Calculated properties

Crystal	Symmetry	Case	Method	N(E) within ~0.4 eV of EF [states/eV per atom]
TiZrHf3N5	#160	C_N defect (site 2 of 5), 1/20 substitution	r2SCAN meta-GGA	0.318